Calculations on a Mn<sub>Pd</sub><sup>0</sup> center in MnPdAl<sub>2</sub> (#123) (32 atoms per supercell) with MGGAC yield an average DOS within approximately ±0.4 eV of the Fermi level of 0.368 states/eV per atom, a spin polarization P close to the Fermi level of -9.01 %, a total spin magnetic moment of the cell of 28.99 μB and a largest atomic spin magnetic moment of 3.813 μB.
With r2SCAN+rVV10, we obtain for Au<sub>6</sub>Ag<sub>5</sub>Cu (#71) a formation energy from the elements of -0.06 eV atom⁻¹.
With PBEsol, we obtain for Pt<sub>2</sub>AuZn<sub>6</sub> (#12) a bulk modulus of 149 GPa.
With WC, we obtain for the (010) surface of In4AlP2Sb3 (Imm2) (8.8 Å film) an ionization energy of 4.44 eV.
With LDA, we obtain for a Vac<sub>Al</sub><sup>0</sup> center (site 3 of 4) in In<sub>2</sub>Al<sub>4</sub>P<sub>5</sub>As (#156) (48-atom simulation cell, with respect to the elemental phases) (remark: doubtful: it includes the strain energy of another functional's geometry) a ΔE<sub>f</sub> of 4.73 eV.
With r2SCAN, we obtain for a neutral Ag-on-Pt antisite in ScPt2Ag (I4/mmm) (32-atom cell, from the pure elements) a ΔE<sub>f</sub> of 1.08 eV.
Calculations on a BeZnTe<sub>2</sub>(010) slab (#33) (film thickness 8.2 Å) with HSE12 yield a theoretical bandgap of 3.36 eV.
Calculations on a Ge<sub>Bi</sub> center in ZnBi<sub>2</sub>O<sub>4</sub> (#12) (1/8 substitution) with LDA (remark: doubtful: it includes the strain energy of another functional's geometry) yield a substitution energy E<sub>sub</sub> of 0.02 eV.
Calculations on a FrZnAs(11-20) slab (#187) (film thickness 8.5 Å) with r2SCAN yield an EA of 1.99 eV.
Calculations on Ge substituting for P (4-fold site) in CsCd4P3 (P4/mmm) (1 in 12) with PBEsol yield a theoretical highest occupied to lowest unoccupied eigenvalue gap of 0.000 eV.
With LDA, we obtain for a Sr<sub>Np</sub> center in NpH<sub>3</sub> (#164) (1/12 substitution) (remark: doubtful: it includes the strain energy of another functional's geometry) a substitution energy E<sub>sub</sub> of -1.08 eV.
Calculations on Nb substituting for Ta in TiTaMoAl (P4mm) (1 in 8) with r2SCAN+SOC yield an average DOS within approximately ±0.4 eV of the Fermi level of 0.525 states/eV per atom.